According to HSE06, Ba2Mg2MnF10 [No. 12] has a calculated minimum direct band gap of 5.80 eV.
According to r2SCAN, Ag2In8Ga3 [Cmmm] has a Drude plasma frequency of 5.89 eV, a √⟨v_F²⟩ of 9.16 ×10⁵ m/s, an interconnect figure of merit ρλ of 13.8 ×10⁻¹⁶ Ω m², an ω_p,min of 5.57 eV, a maximum plasma frequency of 6.27 eV and a resistivity × MFP along the best axis of 12.4 ×10⁻¹⁶ Ω m².
At the r2SCAN level, Co3Ga [No. 71] shows an average Bader volume of Co of 11.4 Å³ and an average Bader volume of Ga of 11.8 Å³.
At the r2SCAN level, ScPdSi [P-62m] shows a bulk modulus K of 141 GPa.
At the r2SCAN level, Sr2MnIr4Ge3 [No. 115] shows a calculated band gap of 0.00 eV.
At the r2SCAN+U level, YBiNi2O6 [No. 146] shows a rigidity modulus of 66.8 GPa, a modulus of elasticity of 174 GPa, a lateral contraction ratio ν of 0.31, a theoretical density of 7.10 g/cc, a modulus of hydrostatic compression of 146 GPa and an elastic anisotropy (universal index) of 0.20.
According to r2SCAN, ordered NbW1.5Mo1.5 [No. 71] has an EFG V_zz (Nb) of 2.14 ×10²¹ V/m², a quadrupole asymmetry parameter for niobium of 0.04, a magnitude of the Nb quadrupole coupling constant of 16.5 MHz and a max. NQR freq. (Nb) of 2.76 MHz.
According to r2SCAN+rVV10, Ag3Cr(NH3)6(CN)6·2H2O [No. 2] has a ΔE_f of -0.26 eV atom⁻¹.
At the r2SCAN+U level, Cu2NiSiO5 [C2/m] shows an electron DOS mass m_de of 9.9 m_e, a N_c at room temperature of 7.8e+20 cm⁻³, an energy distance to the next-lowest conduction band with the same spin orientation of 0.02 eV, a valence-band hole effective mass of 4.7 m_e, a density-of-states mass m_d* for holes of 5.7 m_e and an effective density of states in the valence band at room temperature of 3.4e+20 cm⁻³.
According to r2SCAN, Mg4Co7As6 [No. 229] has an average Bader volume of Mg of 5.3 Å³, an average Bader volume of Co of 13.3 Å³ and an average Bader volume of As of 19.4 Å³.
At the r2SCAN level, NiRhZnGa [No. 47] shows an average Bader volume of Ni of 12.2 Å³, an average Bader volume of Rh of 16.2 Å³, an average Bader volume of Zn of 10.7 Å³ and an average Bader volume of Ga of 11.5 Å³.
At the r2SCAN level, Sr2CaSn5 [Cmcm] shows a mean imaginary dielectric constant ε₂ due to interband transitions at wavelengths of 800 to 2500 nm of 27.